At the r²SCAN+U level, Ba2MnRhO6 (P-3m1) shows a magnetization M of 0.0 Bohr magnetons per atom.

At the r²SCAN+rVV10 level, Pt3RhTe6 (R3m) shows a magnetization M of 0.0 Bohr magnetons per atom.

According to r²SCAN+rVV10, Na2BaHgP2 (Pmc21) has a magnetization M of 0.0 Bohr magnetons per atom.

At the r²SCAN+rVV10 level, BaBiTeS2 (P21) shows a magnetization M of 0.0 Bohr magnetons per atom.

At the r2SCAN meta-GGA level, Ba3CdTiN4 (P4/nmm) shows a magnetization M of 0.0 Bohr magnetons per atom.

According to r²SCAN+U, Mg3NiFe2O8 (R-3m) has a magnetization M of 0.0 Bohr magnetons per atom.

At the r2SCAN meta-GGA level, Hf2CoNi (Fm-3m) shows a magnetization M of 0.1 Bohr magnetons per atom.

According to r2SCAN meta-GGA, Ir2RuSi (Pnma) has a magnetization M of 0.0 Bohr magnetons per atom.

According to r²SCAN+rVV10, TlSc2F7 (C2/m) has a magnetization M of 0.0 Bohr magnetons per atom.

At the r²SCAN+rVV10 level, KCdInAs2 (I-4m2) shows a magnetization M of 0.0 Bohr magnetons per atom.

At the r²SCAN+U level, Mn3F8 (C2) shows a magnetization M of 1.2 Bohr magnetons per atom.

At the r2SCAN meta-GGA level, DyMo2Al4 (I4/mmm) (remark: 4f moments left out) shows a magnetization M of 0.0 Bohr magnetons per atom.